Simulation summary

reaction chd* → cyclo[CH2CHCHCHCHCH]* + H* on Mo(110) precovered with 10.7 F per nm², 1.12 nm² cell, chd: 1,3-cyclohexadiene by optB88-vdW//rev-vdW-DF2 (remark: the same calculation in rev-vdW-DF2 missed its lab check on clean surfaces' barriers; the layer has a lower arrangement that the search missed; the layer rearranges into a higher form than its reference, and a lower one may exist; any barrier to entering the layer is left out) -> energy of the transition state relative to the gas-phase reactant -1.77 eV
the reaction SiH4* + Cl* → SiH3* + HCl* on Si-terminated NiSi2(111) precovered with 9.5 Cl per nm², 1.15 nm² cell by r2SCAN+rVV10//rev-vdW-DF2 (remark: the same calculation in rev-vdW-DF2 missed its lab check on clean surfaces' barriers; the barrier may be too high, as the path starts above the reactants' lowest state; the surface itself rearranges; the layer rearranges into a higher form than its reference, and a lower one may exist; the clean surface's value is doubtful; it binds differently on the clean surface) -> energy of the transition state less that on the clean surface, both relative to the gas 2.97 eV
RuSi (ruthenium monosilicide) in Pm-3m, Y at the Si position, element-rich limits at μ_i = μ_i(pure element) or where a vacancy formation energy reaches zero, other compounds neglected by optB86b-vdW on r2SCAN geometries (remark: not checked against measurements) -> solution energy (Ru-rich, Y from bulk Y) 0.12 eV, solution energy (Si-rich, Y from bulk Y) 0.72 eV
initially bare Ge(100), with buckled dimers (p(2×2)), then modified (added HCl: 0.8 per nm²), recoil ejection of H from the surface, kick along the outward normal to the H atom, which has 1 H-Ge bond to the surface and lies 0.52 Å below the highest atom, 1.28 nm² cell at 0 K by HSE06 on r2SCAN geometries (remark: the same calculation in r2SCAN missed its lab check on differences between elements' cohesive energies) -> frozen-atom removal energy (to take neutral H far away with every atom frozen) 3.12 eV
interface model of orthorhombic Hf0.5Zr0.5O2(100) on a-SiO2, O vacancy with added Cl (charge -1; 0.6 Å into the orthorhombic Hf0.5Zr0.5O2 from the interface; nearest its centre are Cl at 0.0 Å, Zr at 2.4 Å and Hf at 2.5 Å) in a stack by PBEsol on HSE06 geometries (remark: atoms' shifts narrowly missed their lab check; one small model of the interface; the alloy is an ordered stand-in) -> initial-state Zr 3d binding-energy shift caused by the defect (one atom 2.4 Å from the defect's centre) -0.89 eV, initial-state Hf 4f binding-energy shift caused by the defect (one atom 2.5 Å from the defect's centre) 0.31 eV, initial-state O 1s binding-energy shift caused by the defect (mean over 2 atoms 2.7 Å from the defect's centre) -0.21 eV, initial-state O 1s binding-energy shift caused by the defect (one atom 2.8 Å from the defect's centre, the lower in value of 2 sorts there) -0.25 eV, initial-state O 1s binding-energy shift caused by the defect (one atom 2.8 Å from the defect's centre, the higher in value of 2 sorts there) 0.02 eV, initial-state Si 2p binding-energy shift caused by the defect (one atom 2.8 Å from the defect's centre) -0.06 eV
Si0.5Ge0.5(100) surface with every dimer capped by OH at Si and H at Ge, on alternating sides of the row, reaction O-H* + InMe3 → O-InMe2* + CH4 (first ligand exchange), cell cross-section 1.22 nm² parallel to the surface by rev-vdW-DF2//r2SCAN+rVV10 (remark: r2SCAN+rVV10 missed its lab check on barriers; one random arrangement of the alloy) -> activation barrier (from the adsorbed state) 0.68 eV, transition-state energy (relative to the separated reactants) -0.19 eV, reverse barrier (from the adsorbed products) 1.36 eV
titanium aluminum nitride (Ti2AlN) in P6_3/mmc, Pt(i) migration by r²SCAN (remark: not checked against measurements) -> migration barrier (within the (001) plane) 0.29 eV, solution energy at the highest saddle (against bulk Pt) 0.43 eV
clean (101) face of TiO2 in the anatase structure, C atom (bonded to 3 H and N; one of 2 alike) of intact adsorbed SiMe3(NMe2), at a coverage of 0.86/nm² by PBEsol ΔSCF on r2SCAN+rVV10 geometries (remark: its lab check passed, but had no case like this) -> core-level C 1s binding energy (from the vacuum level of the adsorbate-free surface, calibrated to one measured line) 290.50 eV
AlN (aluminum nitride), Si at the Al position paired with a N monovacancy, spin magnetic moments of 1 and 0 μB in charge states +1 and 0, respectively by HSE06 -> mass-weighted displacement ΔQ between the charge states (+1/0) 1.57 amu^½ Å, largest displacement of an atom between the charge states (+1/0) 0.14 Å
TaC (tantalum carbide) in Fm-3m, one P atom captured by the Ta monovacancy, P at a site neighboring 3 C by r²SCAN -> vibrational energy ħω of P in the fixed host (lowest of three modes) 36 meV, vibrational energy ħω of P in the fixed host (middle of three modes) 42 meV, vibrational energy ħω of P in the fixed host (highest of three modes) 42 meV
the transition state for diffusion of O into the Al/Ru-terminated RuAl(110) surface, the most weakly bound atom of an adsorbed layer of 10.5 O atoms/nm² (8 per cell), with the others left on the surface, between its most stable site up to 2.15 Å deep and that 2.15 to 4.3 Å deep by rev-vdW-DF2 -> height of O above the clean surface's top atoms -1.90 Å, distance from O to the nearest Al 1.80 Å, distance from O to the nearest Ru 2.02 Å, distance from O to the nearest other O of the layer 3.75 Å, Bader charge of O -1.32 e
bare Rh(111), band of the rock of CH3 bonded to Al and Rh (the higher in wavenumber of 2 such; one mode per cell) at the reacting site after the step AlMe3 → AlMe2* + Me*, 1.0 nm² cell by r2SCAN+rVV10 (remark: not checked against measurements; the product may have lower forms) -> infrared intensity (per cell, field normal to the surface) 0.0 km/mol
aqueous oxidation of the Si-As bond of SiF3-AsH2 (a cluster model of arsenic-doped silicon) by HO2⁻, multistep oxidation in 1 M etchant with 3 extra explicit solvent waters by B3LYP-D4/C-PCM (remark: this method missed its lab check) -> Gibbs energy rise at 25 °C (between the two points that set ωB97M-V's barrier) 22.9 kJ/mol
amorphous Na2Si2O5, one H2O molecule, at one cell's lowest site, centred 2.34 Å from the nearest atom of the undisturbed glass, closest contact H to O 1.58 Å, at rest by r2SCAN+rVV10 (remark: a learned potential made the glass; for the intact gas, which may also react with the glass) -> harmonic wavenumber of the guest with the glass held still (highest mode) 3120 cm-1, harmonic wavenumber of the guest with the glass held still (2nd highest mode) 2910 cm-1, harmonic wavenumber of the guest with the glass held still (3rd highest mode) 1590 cm-1, harmonic wavenumber of the guest with the glass held still (4th highest mode) 1100 cm-1, harmonic wavenumber of the guest with the glass held still (5th highest mode) 1020 cm-1, harmonic wavenumber of the guest with the glass held still (6th highest mode) 770 cm-1
monoclinic zirconia in P2_1/c, Nb at the Zr position paired with an O monovacancy, charge +2, spin 1/2, on the O site with 3 Zr at a mean 2.09 Å, about C1 symmetry, nucleus: O with 3 Zr at 2.07 to 2.11 Å, 3.64 Å from the atom with the most spin by HSE06 -> net p spin on the atom (in its PAW sphere) 0.005 electrons
hydroxylated (0001) surface of hexagonal La2O3 with 10.0 OH groups per nm², O atom (in C8H20N2OTa; bonded to H and Ta; accepting an H bond from O) of the adsorbed product of the step O-Ta(NtBu)(NEt2)2* + H2O → O-Ta(NtBu)(NEt2)(OH)* + HNEt2 (earlier: Ta(NtBu)(NEt2)3 binds at O-H and loses NEt2 as HNEt2), at a coverage of 0.83/nm² by r2SCAN on r2SCAN+rVV10 geometries (remark: one of several forms of this termination; the surface is metastable, as it has a lower form; the product may have lower forms; a little less sure, as it converged slowly) -> Bader charge of O (with the core hole, counting its charge) -0.80 e, adsorbate's gain of Bader electrons with the core hole (which overstates the charge transfer) 0.17